At the DFT (PBEsol) level, a (110) film of Ni (about 7 Å thick, with Pt for the outermost Ni) shows a work function φ of 5.4 eV.

According to DFT (PBE), B2 FeRh(110) surface (17.0 Å film) has a work function φ of 4.8 eV.

According to r2SCAN+rVV10, a sheet of MoReS4 (space group Pm) (1 layer) has a work function φ of 4.6 eV.

At the DFT (PBE) level, a (11-20) film of Sb (about 11 Å thick) shows a work function φ of 4.4 eV.